Computed values

Calculations on RuNiGeSi (Pm) with r²SCAN+rVV10 yield a DOS near E_F (about ±0.4 eV) of 0.280 states/eV per atom.
Calculations on hexagonal NbHfN₂ (P-6m2, No. 187) with PET-OMat-S (machine-learned potential) yield a V/N of 11.3 Å³/atom.
Calculations on a sheet of InGaSeTe with LDA (remark: doubtful) yield a conduction band minimum below the vacuum level of 4.32 eV.
With r²SCAN+rVV10, we obtain for a freestanding sheet of molybdenum diselenide (MoSe₂) a VBM depth below vacuum of 5.53 eV.
Calculations on TiTaMo2 (C2/m) with MACE-MPA-0 (machine-learned potential) yield an incompressibility of 214 GPa.
Calculations on hexagonal FeMnNi₂ (P-6m2, No. 187) (SL with (m, n) = (1, 1)) with PW91 yield a DOS near E_F (about ±0.4 eV) of 1.395 states/eV per atom, a spin polarisation in the vicinity of the Fermi level of -11.90 % and a largest on-site spin moment of 2.417 μB.
With rev-vdW-DF2, we obtain for a freestanding sheet of bismuth sulfide (Bi₂S₃) (bilayer, 180° twist, S on top of Bi) a VBM depth below vacuum of 6.30 eV.
With PBE, we obtain for HfTiZr2N4 (P-6m2) (2 + 2 superlattice) a density ρ of 8.448 g/cm³, a mean nearest-neighbour distance of 2.239 Å, a lattice parameter a of 3.127 Å, a cell length c of 21.57 Å, an average distance between Hf and its 6 nearest neighbours of 2.258 Å and an average distance between Ti and its 6 nearest neighbours of 2.202 Å.
Calculations on MnPdNi2 (I-4m2) with MACE-MPA-0 (machine-learned potential) (remark: not the ground state) yield a C44 of 92.20 GPa and a highest zone-center phonon frequency of the computed cell of 221.7 cm-1.
With PBEsol, we obtain for orthorhombic NiPdPtMn (Pmmm, No. 47) a lattice parameter a of 3.658 Å, a lattice parameter b of 3.790 Å, a cell length c of 3.817 Å, a density ρ of 13.03 g/cm³, a mean nearest-neighbour distance of 2.633 Å and an average distance between Mn and its 12 nearest neighbours of 2.655 Å.
With EAM (force field), we obtain for cubic Al₄WTi (F-43m, No. 216) a V/N of 16.5 Å³/atom.
With PBEsol, we obtain for monoclinic MoReW₆ (P2/m, No. 10) (SL with (m, n) = (1, 1)) a V/N of 15.5 Å³/atom.
Calculations on SnPtSSeTe2 (P3m1) (2 + 2 superlattice) with PBEsol yield a DOS near E_F (about ±0.4 eV) of 0.392 states/eV per atom.
With PBE+D3(BJ), we obtain for a freestanding sheet of Pt₂STe (bilayer, parallel stacking, S over Te) (remark: doubtful) a distance between the outermost atomic planes of 10.80 Å and a spacing d between monolayer centers in the bilayer of 6.903 Å.
With r2SCAN, we obtain for rhombohedral Li₂BrCl (R-3m, No. 166) (SL with (m, n) = (1, 1)) a calculated band gap of 5.91 eV.
Calculations on tetragonal Zn₂Al₂Ni₃Mn (P4mm, No. 99) (SL with (m, n) = (2, 2)) with PBEsol yield a V/N of 11.9 Å³/atom.